Crystal; Case; Method; Remark; Bond length Cl-Sb [Å]; Height above the adsorbate-free surface's top heavy atom [Å]
H/Si(100)-(2×1) (1 ML, one H per dimer atom); "Cl atom (in Cl2Sb; bonded to Sb; one of 2 alike) of the adsorbed product of the step Si-H* + SbCl3 → Si-SbCl2* + HCl, surface concentration Γ = 0.85 nm⁻²"; r2SCAN+rVV10; the product may have lower forms; 2.37; 2.0